First-principles data

compound & space group & system & theory & remark & result \\
\hline
beta-Ga$_2$O$_3$ & #12 & point defect Os$_{Ga}$, charge +2, spin 3/2, on the Ga site with 6 O at a mean 2.00 Å, about Cs symmetry, nucleus: O with 2 Ga at 1.89 Å and 1 Os at 1.94 Å, 1.94 Å from the atom with the most spin & DD-PBE0 on HSE06 geometries & - & isotropic ¹⁷O hyperfine coupling a -3.58 MHz; axial ¹⁷O hyperfine coupling b (A∥ = a + 2b) -5.04 MHz; quadrupole coupling eQVzz/h of ¹⁷O 6.05 MHz; net spin on the atom (in its Voronoi cell) 0.144 electrons \\
amorphous InGaO_x (In/Ga = 2/1) & - & O atom (neighbours Ga at 1.86 Å (which has 4 O), In at 2.11 Å (5 O), In at 2.29 Å (6 O), In at 2.39 Å (7 O)), defect-free, quenched sample 8, 1 eV broadening, energy scale calibrated to ZnO's measured peak & r²SCAN with half a core hole & such values missed their lab check; a learned potential made the glass & onset of the O K-edge absorption (where the cross-section reaches 0.25 Mb) 531.71 eV; centroid of the O K-edge absorption (over 528 to 548 eV) 539.01 eV; peak energy of the O K-edge absorption (1st of 3 peaks) 533.7 eV; peak energy of the O K-edge absorption (2nd of 3 peaks) 539.8 eV; peak energy of the O K-edge absorption (3rd of 3 peaks) 545.8 eV \\
(111)-oriented germanium in which every top surface atom carries one H atom & - & etch step (*Ge)SiBr3 + HF(g) → *GeH + SiBr3F(g) (HF breaking the last Si-Ge back bond), 1.25 nm² cell & transition-state theory on r²SCAN+rVV10 & this method missed its lab check on barriers & log10 of the rate of crossing the barrier in s⁻¹ (from the gas at 1 Torr, per free site, 25 °C) -22.8; log10 of the rate of crossing the barrier in s⁻¹ (from the gas at 1 Torr, per free site, 250 °C) -11.9; log10 of the rate of crossing the barrier in s⁻¹ (from the gas at 1 Torr, per free site, 600 °C) -6.0; log10 of the rate constant of crossing the barrier in s⁻¹ (from the adsorbed state, 25 °C) -17.5; log10 of the rate constant of crossing the barrier in s⁻¹ (from the adsorbed state, 250 °C) -5.2 \\
reaction Ir(cod)(Cp)* + O* → Ir(Cp)* + cyclo[CH(O)CH2CH2CHCHCH2CH2CH]* on Ir(211) & - & cod: 1,5-cyclooctadiene & harmonic transition-state theory on rev-vdW-DF2 & this method missed its lab check on barriers; an adsorbate's ring lies on the surface, and has nearly left its metal; the saddle is only one stage's, and another may be higher; the barrier may be far too high, as the path may not begin at the reactant's lowest pose; DFT didn't follow the whole path & log10 of the forward rate constant in s⁻¹ (200 °C, per site at unit coverages) -22.5; log10 of the forward rate constant in s⁻¹ (300 °C, per site at unit coverages) -16.4; log10 of the forward rate constant in s⁻¹ (400 °C, per site at unit coverages) -12.2 \\
W(100) with one W atom 3.1 Å below the surface replaced by Sc & - & - & rev-vdW-DF2 & - & height of Sc above the clean surface's top atoms -3.04 Å; displacement of Sc from the lattice site 0.03 Å; distance from Sc to the nearest W 2.76 Å; Bader charge of Sc 1.24 e; largest displacement of a host atom 0.05 Å \\
substitutional Ti on the Ni sublattice at the Σ5 (210)/[001] STGB in fluorite NiSi$_2$ & - & one solute atom per 1.30 nm² & RPBE & not checked against measurements; the cut leaves faces that lie above the crystal's plain ones & Rice-Wang change in the work of separation per solute atom (negative if embrittling) (solute at its most stable site on either fracture surface) -0.15 eV \\
monoclinic HfO$_2$ & - & (Lu$_{Hf}$–V$_{O}$) defect complex, charge +1, on the O site with 3 Hf at 2.04 to 2.14 Å, atom: Lu with 6 O at 2.13 to 2.27 Å, part of the defect & PBEsol ΔSCF on r²SCAN geometries & such values missed their lab check, which had only other elements & core-level Lu 4d binding-energy shift (relative to Lu on Hf's site at charge -1) 0.83 eV \\
As$_2$Se$_3$ & #12 & point defect Li$_{As}$, on the 4i site with 6 Se neighbours at a mean 2.68 Å & HSE & a further charge may be stable; this method missed its lab check & highest stable charge 0.00 e; lowest stable charge -2 e \\
Cl/NH-terminated β-Si$_3$N$_4$(0001) (6.0 Cl/nm², 6.0 NH/nm²) & - & etch step (*N)2SiCl2 + HF(g) → (*N)SiCl2F + *NH (HF breaking the Si-N back bond; once the site has reacted with 1 HCl; the site also has a dative bond to *NH2), 1.50 nm² cell & r²SCAN+rVV10 & this method missed its lab check on barriers; a barrierless path may exist; includes the relief of any strain from the step before; other bonds change too & reverse barrier 2.46 eV \\
amorphous InZnO_x (In/Zn = 1/5) & - & O atom (neighbours Zn at 1.90 Å (which has 3 O), Zn at 1.94 Å (4 O), Zn at 1.98 Å (4 O), Zn at 2.03 Å (4 O); 3.02 Å from the defect) at an O vacancy (charge 0; the missing O was bonded to 1 In and 3 Zn; nearest metals In at 2.1 Å, Zn at 2.2 Å, Zn at 2.5 Å, Zn at 2.7 Å and Zn at 3.1 Å), 1 eV broadening, energy scale calibrated to ZnO's measured peak & r²SCAN with half a core hole & such values missed their lab check; a learned potential made the glass; it may ionize in a larger cell & onset of the O K-edge absorption (where the cross-section reaches 0.25 Mb) 531.64 eV; centroid of the O K-edge absorption (over 528 to 548 eV) 538.92 eV; peak energy of the O K-edge absorption (the only peak) 537.7 eV \\
W adatom on the mixed Si–W termination of C11b WSi$_2$(103) & - & ideal cut & PBEsol + transition-state theory with r²SCAN vibrations & the same calculation in r2SCAN missed its lab check on pure metals' adatoms; its lowest form is W on Si's site plus Si adatom; this ideal face wouldn't be stable in equilibrium; may not be converged with the cell's size & log10 of the surface mass-transport diffusivity δD in cm³/s at 100 °C (along [010], stoichiometric crystal) -40.7; log10 of the surface mass-transport diffusivity δD in cm³/s at 300 °C (along [010], stoichiometric crystal) -29.7; log10 of the surface mass-transport diffusivity δD in cm³/s at 400 °C (along [010], stoichiometric crystal) -26.7 \\
aqueous cleavage of the Hf-O bond of Hf(OH)3-OZr(OH)3 (a cluster model of doped or mixed HfO2) by acid hydrolysis with H3O⁺ & - & 3 further explicit waters, etchant at 1 mol/L, hydrolysis & PBE0-D3(BJ)/SMD//B3LYP-D4 & this method missed its lab check; includes the metal's uptake of water; the metal may hold too few waters; forms with a further bridge, which can be much lower, were left out & Gibbs energy of the reactant complex relative to the separated reactants (25 °C) -97.2 kJ/mol; Gibbs energy of the transition state relative to the separated reactants (Hf-O breaks, 25 °C) -39.7 kJ/mol \\
formation of CHOH* and O* from HCOOH* on the Rh(211) slab with EtCp preadsorbed at a surface density of 1.7 nm⁻² & - & 1.78 nm² cell & rev-vdW-DF2 & not checked against measurements & reaction energy (each species adsorbed separately) -0.35 eV \\
gaseous Co(PF3)3 & - & name: tris(trifluorophosphine)cobalt & binary-encounter-Bethe (BEB) theory on G0W0 levels//ωB97X-D3(BJ) & not checked against measurements & total electron-impact ionization cross section at 10 eV 0.261 Å²; total electron-impact ionization cross section at 12 eV 0.736 Å²; total electron-impact ionization cross section at 15 eV 1.58 Å²; total electron-impact ionization cross section at 20 eV 4.14 Å²; total electron-impact ionization cross section at 30 eV 10.5 Å²; total electron-impact ionization cross section at 50 eV 17.5 Å² \\
Si$_3$N$_4$ on polar-face GaN & - & Ga atom (bonded to 3 N at 1.98 to 2.06 Å and 1 Ga at 2.61 Å; 1.8 Å from the defect's centre; 6.1 Å into the GaN from the interface at the Ga face (0001) of GaN) at an N vacancy (charge -1; 6.0 Å into the GaN from the interface at the N face (000-1) of GaN) in a stack & HSE06 ΔSCF & atoms' shifts narrowly missed their lab check; one small model of the interface & core-level Ga 2p binding-energy shift (relative to the mean line inside the GaN without the defect) -0.92 eV \\
4H-SiC(0001), with one OH on each top Si atom & - & band of the Si-O stretch of OH bonded to Si (mixed with the motion of the slab's own bonds; bend of OH bonded to Si; 7 modes per cell) at the reacting site after the step O-H* + MoO2Cl2 → O-MoO2Cl* + HCl, 1.0 nm² cell & r²SCAN+rVV10 & not checked against measurements; an idealized termination; the product may have lower forms & infrared intensity (per cell, field normal to the surface) 70 km/mol \\